1. C10Si10Ta40W40 glass: r²SCAN (remark: a learned potential made the glass; this method failed its lab check) κ_tot(300 K) 4.72 W/(m·K), electronic part of the thermal conductivity (κel) at room temperature 4.20 W/(m·K), phonon thermal conductivity at room temperature 0.51 W/(m·K)
2. Zr77Ni9Ta6P8 glass (at.%): r²SCAN (remark: a learned potential made the glass; this method failed its lab check) κ_tot(300 K) 5.10 W/(m·K), electronic part of the thermal conductivity (κel) at room temperature 4.57 W/(m·K), phonon thermal conductivity at room temperature 0.54 W/(m·K)
3. Zr67W28Ir5 glass (at.%): r²SCAN (remark: a learned potential made the glass; some cells are partly ordered; this method failed its lab check) κ_tot(300 K) 5.39 W/(m·K), electronic part of the thermal conductivity (κel) at room temperature 4.85 W/(m·K), phonon thermal conductivity at room temperature 0.54 W/(m·K)
4. Ni50W17Ta8B25 glass (at.%): r²SCAN (remark: a learned potential made the glass; this method failed its lab check) κ_tot(300 K) 5.00 W/(m·K), electronic part of the thermal conductivity (κel) at room temperature 4.39 W/(m·K), phonon thermal conductivity at room temperature 0.61 W/(m·K)
5. Zr29Y27Cu22Ti22 glass (at.%): r²SCAN (remark: a learned potential made the glass; this method failed its lab check) κ_tot(300 K) 4.18 W/(m·K), electronic part of the thermal conductivity (κel) at room temperature 3.66 W/(m·K), phonon thermal conductivity at room temperature 0.51 W/(m·K)
6. Zr64Cu36 glass (at.%): r²SCAN (remark: a learned potential made the glass; this method failed its lab check) κ_tot(300 K) 5.10 W/(m·K), electronic part of the thermal conductivity (κel) at room temperature 4.46 W/(m·K), phonon thermal conductivity at room temperature 0.64 W/(m·K)
7. Ca70Mg10Zr20 glass: r²SCAN (remark: a learned potential made the glass; the alloy has partly unmixed; this method failed its lab check) κ_tot(300 K) 6.84 W/(m·K), electronic part of the thermal conductivity (κel) at room temperature 6.43 W/(m·K), phonon thermal conductivity at room temperature 0.41 W/(m·K)
8. Zr59Ta34Ni7 glass (at.%): r²SCAN (remark: a learned potential made the glass; this method failed its lab check) κ_tot(300 K) 5.73 W/(m·K), electronic part of the thermal conductivity (κel) at room temperature 5.22 W/(m·K), phonon thermal conductivity at room temperature 0.51 W/(m·K)
9. Zr79Si21 glass (at.%): r²SCAN (remark: a learned potential made the glass; this method failed its lab check) κ_tot(300 K) 4.64 W/(m·K), electronic part of the thermal conductivity (κel) at room temperature 4.11 W/(m·K), phonon thermal conductivity at room temperature 0.53 W/(m·K)
10. amorphous Ni54Si27Zr19: r²SCAN (remark: a learned potential made the glass; this method failed its lab check) κ_tot(300 K) 4.26 W/(m·K), electronic part of the thermal conductivity (κel) at room temperature 3.59 W/(m·K), phonon thermal conductivity at room temperature 0.67 W/(m·K)
11. P25Ta75 glass: r²SCAN (remark: a learned potential made the glass; this method failed its lab check) κ_tot(300 K) 4.41 W/(m·K), electronic part of the thermal conductivity (κel) at room temperature 3.94 W/(m·K), phonon thermal conductivity at room temperature 0.47 W/(m·K)
12. Ta76Mo19Ni5 glass (at.%): r²SCAN (remark: a learned potential made the glass; some cells are partly ordered; this method failed its lab check) κ_tot(300 K) 5.72 W/(m·K), electronic part of the thermal conductivity (κel) at room temperature 5.18 W/(m·K), phonon thermal conductivity at room temperature 0.54 W/(m·K)